Computed values

Within BLYP, RuRhAl<sub>2</sub> in #123 is found to have a density of states within about 0.2 eV of the Fermi energy of 0.376 states/eV per atom and a Fermi-surface average of v<sub>F</sub> of 5.820 10⁵ m/s.
The (0001) surface of Pt2Si3 in P63/mmc (6.0 Å film) was studied in rSCAN (remark: doubtful), where its density of states within about 0.2 eV of the Fermi energy equals 0.296 states/eV per atom.